{"formula": "HfTeH2", "sg": "R-3m", "xc": "PET-OMAD-S+D3(BJ) (machine-learned potential)", "ΔE_f [eV atom⁻¹]": -0.6}
{"formula": "RhBaAs2", "sg": "R-3m", "xc": "optB88-vdW", "ΔE_f [eV atom⁻¹]": -0.8}